DFT results

formula, symmetry, functional, result
CuGeHo3S7, P63, r2SCAN meta-GGA, S 3p orbital occupancy per atom 4.7; occupied S 3p band centre relative to the VBM -2.81 eV
Zr6PdIn, I4/mmm, r2SCAN meta-GGA, In 5p orbital occupancy per atom 2.4; normalized first moment of the occupied In 5p projected density of states about EF -2.62 eV
BiHgS4Sb, C2/m, r2SCAN+rVV10, Bi 6s orbital occupancy per atom 2.0; occupied Bi 6s band centre relative to the VBM -9.93 eV; Bi 6p orbital occupancy per atom 2.2; Hg 5d orbital occupancy per atom 9.9; occupied Hg 5d band centre relative to the VBM -6.63 eV; Sb 5s orbital occupancy per atom 1.9
HfS3Sn, Pnma, r2SCAN+rVV10, Hf 5d orbital occupancy per atom 2.6; Sn 5s orbital occupancy per atom 1.8; occupied Sn 5s band centre relative to the VBM -5.11 eV; Sn 5p orbital occupancy per atom 1.7; S 3p orbital occupancy per atom 4.6; occupied S 3p band centre relative to the VBM -2.83 eV
Cu3Ni2Pt3, Immm, r2SCAN meta-GGA, Ni 3d orbital occupancy per atom 8.8; normalized first moment of the occupied Ni 3d projected density of states about EF -2.04 eV; Pt 5d orbital occupancy per atom 9.1; normalized first moment of the occupied Pt 5d projected density of states about EF -3.40 eV; Cu 3d orbital occupancy per atom 9.7; normalized first moment of the occupied Cu 3d projected density of states about EF -2.61 eV
BiPt2Sc2, P4/mbm, r2SCAN meta-GGA, Bi 6p orbital occupancy per atom 3.5; normalized first moment of the occupied Bi 6p projected density of states about EF -3.57 eV
AlCr2Pt5, Pbam, r2SCAN meta-GGA, Cr 3d orbital occupancy per atom 4.9; normalized first moment of the occupied Cr 3d projected density of states about EF -2.09 eV; Pt 5d orbital occupancy per atom 9.0; normalized first moment of the occupied Pt 5d projected density of states about EF -3.76 eV; Al 3p orbital occupancy per atom 2.3; normalized first moment of the occupied Al 3p projected density of states about EF -4.60 eV
Al3MnZr2, P63/mmc, r2SCAN meta-GGA, Zr 4d orbital occupancy per atom 3.1; normalized first moment of the occupied Zr 4d projected density of states about EF -1.55 eV; Mn 3d orbital occupancy per atom 5.6; normalized first moment of the occupied Mn 3d projected density of states about EF -2.70 eV; Al 3p orbital occupancy per atom 2.4; normalized first moment of the occupied Al 3p projected density of states about EF -3.10 eV
AgBO6Si2, C2/c, r2SCAN meta-GGA, Ag 4d orbital occupancy per atom 9.9; occupied Ag 4d band centre relative to the VBM -1.63 eV; Si 3p orbital occupancy per atom 0.9; occupied Si 3p band centre relative to the VBM -6.46 eV; B 2p orbital occupancy per atom 1.0; occupied B 2p band centre relative to the VBM -7.18 eV
Zr3RhAl3Si2, P-62m, r2SCAN meta-GGA, Si 3p orbital occupancy per atom 3.0; normalized first moment of the occupied Si 3p projected density of states about EF -3.75 eV
AsSnTe3Tl, P21/m, r2SCAN+rVV10, Te 5s orbital occupancy per atom 1.8; normalized first moment of the occupied Te 5s projected density of states about EF -11.28 eV; Te 5p orbital occupancy per atom 4.2; normalized first moment of the occupied Te 5p projected density of states about EF -2.83 eV
GaLaNi2Sb, P4/nmm, r2SCAN meta-GGA, La 5d orbital occupancy per atom 2.3; normalized first moment of the occupied La 5d projected density of states about EF -2.51 eV; La 4f orbital occupancy per atom 0.2; normalized first moment of the occupied La 4f projected density of states about EF -1.74 eV; Ni 3d orbital occupancy per atom 8.9; normalized first moment of the occupied Ni 3d projected density of states about EF -1.69 eV
LaCeO2Se, P3m1, r2SCAN meta-GGA, La 5d orbital occupancy per atom 1.3; occupied La 5d band centre relative to the VBM -4.58 eV; La 4f orbital occupancy per atom 0.2; occupied La 4f band centre relative to the VBM -3.78 eV; Ce 5d orbital occupancy per atom 1.3; occupied Ce 5d band centre relative to the VBM -4.55 eV
NPtSc2Ti, P4/mmm, r2SCAN meta-GGA, N 2p orbital occupancy per atom 4.2; normalized first moment of the occupied N 2p projected density of states about EF -4.77 eV
CaMgSe4Sr2, P2/m, r2SCAN+rVV10, Se 4p orbital occupancy per atom 5.4; occupied Se 4p band centre relative to the VBM -1.51 eV
GaSi3Y3, Imm2, r2SCAN meta-GGA, Si 3p orbital occupancy per atom 2.9; normalized first moment of the occupied Si 3p projected density of states about EF -3.33 eV
AlPSi, R3m, r2SCAN meta-GGA, Al 3p orbital occupancy per atom 1.8; Si 3p orbital occupancy per atom 2.8; occupied Si 3p band centre relative to the VBM -3.24 eV; P 3p orbital occupancy per atom 3.9; occupied P 3p band centre relative to the VBM -3.25 eV
Ca3CuAu6Ge4, Imm2, r2SCAN meta-GGA, Cu 3d orbital occupancy per atom 9.8; normalized first moment of the occupied Cu 3d projected density of states about EF -2.62 eV; Au 5d orbital occupancy per atom 9.7; normalized first moment of the occupied Au 5d projected density of states about EF -4.89 eV; Ge 4s orbital occupancy per atom 1.6; normalized first moment of the occupied Ge 4s projected density of states about EF -8.67 eV
Ni5Y2Zn5, Pmmm, r2SCAN meta-GGA, Y 4d orbital occupancy per atom 2.4; normalized first moment of the occupied Y 4d projected density of states about EF -2.66 eV; Ni 3d orbital occupancy per atom 9.0; normalized first moment of the occupied Ni 3d projected density of states about EF -1.81 eV; Zn 3d orbital occupancy per atom 9.9; normalized first moment of the occupied Zn 3d projected density of states about EF -7.55 eV
Y3AgSn3, C2/m, r2SCAN meta-GGA, Sn 5p orbital occupancy per atom 3.1; normalized first moment of the occupied Sn 5p projected density of states about EF -2.62 eV
Sc11Rh4Al9, Cmmm, r2SCAN meta-GGA, Sc 3d orbital occupancy per atom 1.9; normalized first moment of the occupied Sc 3d projected density of states about EF -1.86 eV; Rh 4d orbital occupancy per atom 8.4; normalized first moment of the occupied Rh 4d projected density of states about EF -2.80 eV; Al 3p orbital occupancy per atom 2.5; normalized first moment of the occupied Al 3p projected density of states about EF -2.39 eV
GaTaF6, Fm-3m, r2SCAN meta-GGA, F 2p orbital occupancy per atom 5.5; occupied F 2p band centre relative to the VBM -3.75 eV
S2SbTi, C2/c, r2SCAN meta-GGA, S 3p orbital occupancy per atom 4.6; normalized first moment of the occupied S 3p projected density of states about EF -4.10 eV
Cs2NbIBr5, I4mm, r2SCAN+rVV10, Cs 5p orbital occupancy per atom 6.0; occupied Cs 5p band centre relative to the VBM -8.37 eV; Nb 4d orbital occupancy per atom 3.7; I 5p orbital occupancy per atom 5.4; occupied I 5p band centre relative to the VBM -2.44 eV; Br 4p orbital occupancy per atom 5.4